First-principles data

r2SCAN+rVV10 predicts that hydroxylated rutile SnO2(110), with 4.7 terminal OH and 4.7 bridging OH per nm², after adsorbing 3.1 HF per nm² (1.29 nm² cell) (remark: from a provisional projection; sensitive to the slab's thickness) has an average F–Sn ICOHP of added F bonded to 1 Sn of -5.10 eV and an average covalent bond order ICOBI between F and Sn for newly added F bonded to 1 Sn of 0.47.